Simulation summary

With DFT-r2SCAN, we obtain for an O atom (bonded to 1 In, 1 Ga and 2 Zn; 3.26 Å from the defect) at an O vacancy holding one H (charge +1; as H on metal; the missing O was bonded to 2 In, 1 Ga and 1 Zn; nearest metals Ga at 2.0 Å, In at 2.3 Å, Zn at 2.3 Å, In at 2.4 Å and Zn at 3.3 Å) in glassy InGaZnO<sub>4</sub> (remark: not checked against measurements; a learned potential made the glass; without the cell's charged background, about 0.2 eV higher per unit of positive charge; with the core hole its sign may differ) an O 1s XPS binding energy shift (initial-state approximation) referenced to the mean of all O sites in the defect-free film of 0.98 eV and an O 1s binding energy shift in the initial-state approximation, relative to the same atom without the defect of 0.34 eV.